{"formula": "Co monomer on Cu(100)", "xc": "GGA-PBEsol", "remark": "the same calculation in r2SCAN+rVV10 missed its lab check on barriers", "ΔE_hop, easy direction [eV]": 0.758, "activation barrier for atomic exchange between the adatom and the surface layer [eV]": 0.824}